Computed values

a-HfO2 dielectric layer contacted on both sides by TiN(001) / HSE06 (remark: one small model of the interface) / interfacial electron transfer into the electrode per unit area (Bader charge analysis): -0.64 per nm²
stack of monoclinic ZrO2(010) between TiN(001) electrodes / PBEsol (remark: one small model of the interface) / interfacial electron transfer into the electrode per unit area (Bader charge analysis): -0.88 per nm²
a stack of orthorhombic Hf0.5Zr0.5O2 between TiN(111) electrodes / HSE06 (remark: one small model of the interface; run without spin) / interfacial electron transfer into the electrode per unit area (Bader charge analysis): -6.00 per nm²
stack of monoclinic HfO2(001) between TaC(001) electrodes / LAK (remark: one small model of the interface) / interfacial electron transfer into the electrode per unit area (Bader charge analysis): -1.00 per nm²